DFT results

Ge2SiC (#6), P-on-Si substitution (PSi) (next to 3 C), 1 out of 6 by SG4 (remark: doubtful: it includes the strain energy of another functional's geometry) → substitution energy 1.6 eV
Al6C3N2 (#166), Pb-on-Al substitution (PbAl) (next to 3 C), 1 out of 18 by r2SCAN+rVV10 → substitution energy 5.4 eV
Cu4Ag3 (#139), Pt-on-Ag substitution (PtAg) (12-fold site), 1 out of 15 by r2SCAN → substitution energy -0.2 eV
hP12-WB2 (P63/mmc), Ag substituting for W, 1 in 16 by HSE06 → substitution energy 3.9 eV
Cd2SnSe4 (I-42m), Sb substituting for Se, 1 in 20 by r2SCAN+rVV10 (remark: doubtful: it includes the strain energy of another functional's geometry) → substitution energy 1.9 eV
Au5Al2 (P-1), Zn substituting for Al, 1 in 8 by HSE06 → substitution energy 0.4 eV
Ni2ZrSi2 (#139), Co-on-Ni substitution (CoNi), 1 out of 10 by BLYP (remark: doubtful: it includes the strain energy of another functional's geometry) → substitution energy 0.1 eV
stannite-type ZnCu2SiTe4, Pb-on-Si substitution (PbSi), 1 out of 5 by vdW-DF2 (remark: doubtful: it includes the strain energy of another functional's geometry) → substitution energy -0.1 eV
SnAl2Zr5 (#69), Hf-on-Zr substitution (HfZr) (14-fold site), 1 out of 20 by r2SCAN → substitution energy 0.1 eV
rock-salt PbTe (Fm-3m), Nb substituting for Pb, 1 in 16 by TM (remark: doubtful: it includes the strain energy of another functional's geometry) → substitution energy 2.0 eV
YScAgCu (P4mm), Cd substituting for Cu, 1 in 8 by PBEsol → substitution energy 0.0 eV
HfSb (#198), Nb-on-Hf substitution (NbHf), 1 out of 16 by PBEsol → substitution energy 0.7 eV
CaMgSn (P4/nmm), As substituting for Sn, 1 in 8 by r2SCAN → substitution energy -0.5 eV
ZnNiCu2Te4 (#121), P-on-Te substitution (PTe), 1 out of 16 by SevenNet-0 (machine-learned potential) → substitution energy 0.5 eV
Ir3Sn7 (Im-3m), Fe substituting for Ir, 1 in 12 by PBEsol → substitution energy 0.7 eV
La3CaSe4 (#65), S-on-Se substitution (SSe) (next to 2 Ca and 4 La), 1 out of 16 by PET-OMAD-S (machine-learned potential) → substitution energy -0.3 eV